Calculated properties

When shandite Ni3Sn2S2 is calculated with PBEsol + spin-orbit coupling, the ħω_p,a is 3.4 eV and the c-axis plasma frequency is 2.2 eV. When ZrSn2 (Fddd) is calculated with r²SCAN, the ħω_p,a is 4.8 eV, the ω_p (E ∥ b) is 4.7 eV and the c-axis plasma frequency is 4.5 eV. When Y4Sb3Te (Pmmm) is calculated with PBEsol + spin-orbit coupling, the ω_p is 3.6 eV, the Fermi-surface rms of the electron group velocity is 0.73 ×10⁶ m/s, the spin-summed Fermi-level DOS is 0.26 per eV per atom, the λ_e-ph is 0.19, the transport e-ph coupling strength (λ_tr) is 0.23 and the phonon energy at 50% of the integrated transport EPC strength λ_tr is 17 meV. When SrRh2Ge2 (I4/mmm) is calculated with r²SCAN, the ω_p is 4.1 eV, the Fermi-surface rms of the electron group velocity is 0.68 ×10⁶ m/s, the logarithmic average phonon frequency ω_log is 15 meV, the λ-weighted rms phonon frequency √⟨ω²⟩ is 18 meV, the EPC constant λ × second moment of the phonon energy ⟨ω²⟩ is 71 meV² and the median phonon energy weighted by α²F(ω)/ω is 15 meV. We ran PBEsol + spin-orbit coupling on Ca2Ir2Cu (Immm) and found that its ħω_p,a is 2.7 eV, its ω_p (E ∥ b) is 6.3 eV and its c-axis plasma frequency is 1.9 eV. When BaAl2Si2 (Cmcm) is calculated with r²SCAN, the ω_p is 2.2 eV, the Fermi-surface rms of the electron group velocity is 0.53 ×10⁶ m/s, the spin-summed Fermi-level DOS is 0.16 per eV per atom, the λ_e-ph is 0.43, the transport e-ph coupling strength (λ_tr) is 0.34 and the phonon energy at 50% of the integrated transport EPC strength λ_tr is 11 meV. When ScCu4Si2 (P42/mnm) is calculated with r²SCAN, the ω_p is 3.9 eV, the Fermi-surface rms of the electron group velocity is 0.46 ×10⁶ m/s, the spin-summed Fermi-level DOS is 0.37 per eV per atom, the λ_e-ph is 0.34, the transport e-ph coupling strength (λ_tr) is 0.34 and the phonon energy at 50% of the integrated transport EPC strength λ_tr is 20 meV. We ran r²SCAN on LaCuSb2 (P4/nmm) and found that its ω_p is 4.8 eV, its Fermi-surface rms of the electron group velocity is 0.75 ×10⁶ m/s, its spin-summed Fermi-level DOS is 0.39 per eV per atom, its λ_e-ph is 0.52, its transport e-ph coupling strength (λ_tr) is 0.68 and its phonon energy at 50% of the integrated transport EPC strength λ_tr is 11 meV.